DFT results

## H-terminated Si(111) (one H per surface Si atom), etch step (*Si)SiH2(OH) + H(g) → *Si• + SiH3(OH)(g) (H• breaking the last Si-Si back bond), A_cell = 1.15 nm²
r2SCAN+rVV10 results
remark: this method missed its lab check on barriers; a state may be no true minimum; no saddle was found; semilocal DFT tends to lower or remove radicals' barriers
maximum energy increase from any state to any later state along the reaction path, counting desorption: 0.23 eV

## a free-standing (-111) film of 6 cation layers cut from monoclinic (P21/c) ZrO2, bare, doped with 1 Ti for Zr per 44 Å² cell, dopants in the outermost cation layer
LDA on r2SCAN+rVV10 geometries results
remark: not checked against measurements
E_sol vs. TiO2 (rutile, consumed) and ZrO2 (monoclinic, released): 0.236 eV per Ti
change in vacuum-level offset upon doping (face nearer the dopants minus far face): 0.19 eV